Calculated properties

GGA-PBEsol run on Au5AgFr2S4 [P-1] (remark: doubtful: the cell and its end members may not have kept one structure) finished: energy of mixing from FrAg3S2 and FrAu3S2 in the P-3m1 structure = -4.857 meV/atom